single Ru adatom on W(110) with Ag in a quarter of its top layer | transition-state theory on r2SCAN+rVV10 (remark: not checked against measurements; the added element's arrangement is assumed; the prefactor is assumed, and may be tenfold off) | rate per path of exchange with a surface atom (25 °C) 2.1e-14 s⁻¹ | rate per path of exchange with a surface atom (100 °C) 4.1e-09 s⁻¹ | rate per path of exchange with a surface atom (250 °C) 0.0043 s⁻¹ | rate per path of exchange with a surface atom (400 °C) 9.5 s⁻¹
a single Ru adatom on Mo(110) with Ni in a quarter of its top layer | transition-state theory on PBEsol with r2SCAN+rVV10's prefactor (remark: not checked against measurements; the added element's arrangement is assumed; the prefactor is assumed, and may be tenfold off) | rate per path of exchange with a surface atom (25 °C) 0.00019 s⁻¹ | rate per path of exchange with a surface atom (100 °C) 0.33 s⁻¹ | rate per path of exchange with a surface atom (250 °C) 1600 s⁻¹ | rate per path of exchange with a surface atom (400 °C) 170000 s⁻¹
lone Co adatom on 1.5% biaxially compressed Cu(100) | transition-state theory on PBEsol with r2SCAN+rVV10's prefactor (remark: not checked against measurements; the prefactor is assumed, and may be tenfold off) | rate per path of exchange with a surface atom (25 °C) 3.8e-05 s⁻¹ | rate per path of exchange with a surface atom (100 °C) 0.099 s⁻¹ | rate per path of exchange with a surface atom (250 °C) 770 s⁻¹ | rate per path of exchange with a surface atom (400 °C) 110000 s⁻¹
single Mo adatom on Ru(0001) with Pb in a quarter of its top layer | transition-state theory on RPBE with PBEsol's prefactor (remark: not checked against measurements; the adatom is metastable, as it's lower once it enters or rearranges the surface; the added element's arrangement is assumed; the prefactor is assumed, and may be tenfold off) | rate per path of exchange with a surface atom (25 °C) 1.2e-13 s⁻¹ | rate per path of exchange with a surface atom (100 °C) 1.7e-08 s⁻¹ | rate per path of exchange with a surface atom (250 °C) 0.012 s⁻¹ | rate per path of exchange with a surface atom (400 °C) 20 s⁻¹
Ru/Rh(100) (single adatom) | transition-state theory on RPBE with r2SCAN+rVV10's prefactor (remark: the same calculation in r2SCAN+rVV10 missed its lab check on barriers; functionals disagree on its spin; the prefactor is assumed, and may be tenfold off) | rate per path of exchange with a surface atom (25 °C) 0.00074 s⁻¹ | rate per path of exchange with a surface atom (100 °C) 0.99 s⁻¹ | rate per path of exchange with a surface atom (250 °C) 3600 s⁻¹ | rate per path of exchange with a surface atom (400 °C) 340000 s⁻¹
a single W adatom on Ta(110) with Sn in a quarter of its top layer | transition-state theory on PBEsol with r2SCAN+rVV10's prefactor (remark: not checked against measurements; the added element's arrangement is assumed; the prefactor is assumed, and may be tenfold off) | rate per path of exchange with a surface atom (25 °C) 0.0011 s⁻¹ | rate per path of exchange with a surface atom (100 °C) 1.6 s⁻¹ | rate per path of exchange with a surface atom (250 °C) 5900 s⁻¹ | rate per path of exchange with a surface atom (400 °C) 570000 s⁻¹
a single Ir adatom on Ir(100) | transition-state theory on r2SCAN+rVV10 (remark: this method missed its lab check on barriers; the prefactor is assumed, and may be tenfold off) | rate per path of exchange with a surface atom (25 °C) 190 s⁻¹ | rate per path of exchange with a surface atom (100 °C) 20000 s⁻¹ | rate per path of exchange with a surface atom (250 °C) 3.9e+06 s⁻¹ | rate per path of exchange with a surface atom (400 °C) 7.3e+07 s⁻¹
a single Ir adatom on Ti(0001) under 3% of biaxial tension | transition-state theory on RPBE with PBEsol's prefactor (remark: not checked against measurements; the prefactor is assumed, and may be tenfold off) | rate per path of exchange with a surface atom (25 °C) 4.1e-10 s⁻¹ | rate per path of exchange with a surface atom (100 °C) 9.7e-06 s⁻¹ | rate per path of exchange with a surface atom (250 °C) 0.94 s⁻¹ | rate per path of exchange with a surface atom (400 °C) 540 s⁻¹